{"compound": "Rb2LaBiSe4", "space_group": "P2/m", "system": "Zn substituting for Bi, 1 in 4", "method": "GGA-PBEsol", "net spin moment of the cell [μB]": 1, "largest spin moment on one atom [μB]": 0.345}